Cu2NiCo (P4mm) by LDA => N(E) within ~0.2 eV of EF 0.749 states/eV per atom, average band velocity magnitude at EF 3.321 10⁵ m/s, spin polarisation near the Fermi level -46.80 %, maximum local spin moment 1.419 Bohr magnetons
rock-salt AlAs (Fm-3m) by GGA-PBEsol => N(E) within ~0.2 eV of EF 0.395 states/eV per atom, average band velocity magnitude at EF 7.545 10⁵ m/s, Voigt–Reuss–Hill shear modulus 35.56 GPa, Young's modulus E in the Hill approximation 94.26 GPa, E − EZB 199.0 meV per atom; vs experiment: AlAs (F-43m): shear modulus 42.4 GPa, Young's modulus 116 GPa
Hf3TiN4 (Pm-3m), -1.5% biaxial strain in the (001) plane by SCAN => N(E) within ~0.2 eV of EF 0.358 states/eV per atom
Al4CuRu (I422), +1% uniaxial strain along [110], other dimensions held by optB88-vdW => N(E) within ~0.2 eV of EF 0.518 states/eV per atom, strain energy Es 0.992 meV per atom, σ (uniaxial, tension positive) 1.804 GPa
TiS (P63/mmc), +2.25% biaxial strain in the (0001) plane by PW91 => N(E) within ~0.2 eV of EF 0.693 states/eV per atom, average band velocity magnitude at EF 2.818 10⁵ m/s
CsCl-type InRh (Pm-3m) by GGA-PBEsol => N(E) within ~0.2 eV of EF 0.552 states/eV per atom, average band velocity magnitude at EF 3.834 10⁵ m/s, melting temperature 1791 K
Ag4SrSb2 (R-3m), on the lattice of SrAg4Bi2 by GGA-PBE => N(E) within ~0.2 eV of EF 0.116 states/eV per atom
Ti2ZrHf2N5 (I4/mmm), -1.5% biaxial strain in the (001) plane by LDA => N(E) within ~0.2 eV of EF 0.365 states/eV per atom
NiPt2CoSi4 (Pm), -3% uniaxial strain along [001], other dimensions held by GGA-PBEsol => N(E) within ~0.2 eV of EF 0.250 states/eV per atom, strain energy Es 12.51 meV per atom, σ (uniaxial, tension positive) -10.35 GPa
TiVO4 (Cmmm), +1.6% biaxial strain in the (100) plane by GGA-PBEsol => N(E) within ~0.2 eV of EF 0.495 states/eV per atom, spin polarisation near the Fermi level 98.89 %, maximum local spin moment 0.749 Bohr magnetons, strain energy Es 9.092 meV per atom, mean in-plane stress σ∥ (positive = tensile) 8.860 GPa
Sn4InPdY2 (P4/mmm) by r²SCAN => N(E) within ~0.2 eV of EF 0.456 states/eV per atom
NbCrCN (R3m) by GGA-PBEsol (remark: doubtful) => N(E) within ~0.2 eV of EF 0.251 states/eV per atom, spin polarisation near the Fermi level -49.27 %